| crystal | case | functional | remark | energy of the quartet relative to the doublet [kJ/mol] |
|---|---|---|---|---|
| gaseous Ni(CH3NC(CH3)NCH2)(Me-amd) | Me-amd: N,N'-dimethylacetamidinate | r2SCAN-D4//ωB97X-D3(BJ) | spin-contaminated | 43.7 |